CdHgZn<sub>2</sub>S<sub>4</sub> [P3m1, no. 156] / GGA-PBEsol (remark: without LO-TO splitting) / top zone-centre optical mode 333 cm⁻¹
Hf<sub>2</sub>SSe<sub>2</sub>Te [P3m1, no. 156], P3m1-type order, 30% pairs of dissimilar atoms / GGA-PBE (remark: doubtful: it includes the strain energy of another functional's geometry) / E − E(P3m1 order, 20% unlike pairs) -4.317 meV per atom
cubic CsGeCl3 [Pm-3m] / r²SCAN / volume 29.2 Å^3/atom
WNbO<sub>4</sub> [Cmmm, no. 65] / CHGNet 0.3.0 (machine-learned potential) (remark: doubtful: it relaxed to a cell whose proportions differ from the given one's by over 8%) / compression modulus 162 GPa